First-principles data

compound; symmetry; system; method; remark; conduction-band effective mass [m₀]; measured
orthorhombic ordered Ge0.5Si0.5O2; C222_1; uniaxial ε_[001] = +2%, ε⊥ = 0; GLLB-SC; -; 0.59; -
trigonal CdZnSSe; P3m1; -; DFT-LDA; -; 0.09; -
monoclinic ScGaAl2N4; Pm; -; revTPSS; -; 0.27; -
orthorhombic ordered WS1.5Te0.5; Imm2; -; PBE+D3(BJ); -; 0.44; -
monoclinic TlAg3Se2; C2/m; -1.6% equibiaxial strain in (001); DFT (PBE); doubtful: the gap is so narrow that the bands may be inverted; 0.23; -
monoclinic ordered Ge1.5Si1.5N4; Cc; -; DFT (PBE); -; 0.38; -
rhombohedral CdZnSn2O6; R3; -; DFT-LDA; -; 0.15; -
monoclinic ordered Zr0.5Ti0.5O2; Pc; uniaxial strain ε = +0.75% along [100]; DFT (PBE); doubtful; 1.83; -
trigonal Ga5AlAs6; P3m1; +2.4% equibiaxial strain in (0001); PW91; doubtful: the gap is so narrow that the bands may be inverted; 0.03; -
Ga3AlO6; R3; -; DFT (PBE); -; 0.26; -
orthorhombic HfGe2SiO8; Pmmm; uniaxial strain ε = +1% along [001]; DFT (PBEsol); -; 0.34; -
4H-silicon carbide; -; -1% equibiaxial strain in (10-10); GFN1-xTB (tight binding); -; 0.54; unstrained SiC (4H, P63mc): electron mass 0.36 m_e (300 K)
rhombohedral NaBiZr2O6; R3; -; DFT (r2SCAN); -; 0.66; -
monoclinic PtBrCl; Cc; +1% equibiaxial strain in (010); rev-vdW-DF2; -; 0.60; -
tetragonal PZT 50/50 (Pb2ZrTiO6); P4/mmm; 12 GPa; DFT-LDA; doubtful; 0.66; -
monoclinic SnSi2O6; C2; (001) in-plane biaxial strain of -2.4%, no out-of-plane cell relaxation; DFT (PBEsol); -; 0.54; -